rev-vdW-DF2 run on N(CH3)3 adsorbed on the Mo(110) surface finished: change in zero-point vibrational energy (ZPVE) upon adsorption = 0.04 eV, net Bader charge of the adsorbate = -0.03 e, work function change upon adsorption at one adsorbate per 1.12 nm² = -0.97 eV, maximum harmonic vibrational wavenumber of the adsorbate = 3006 cm⁻¹
rev-vdW-DF2 run on PhEt adsorbed on Ru(10-15), PhEt: ethylbenzene finished: change in zero-point vibrational energy (ZPVE) upon adsorption = -0.06 eV, net Bader charge of the adsorbate = -0.23 e, work function change upon adsorption at one adsorbate per 1.35 nm² = -0.83 eV, maximum harmonic vibrational wavenumber of the adsorbate = 3096 cm⁻¹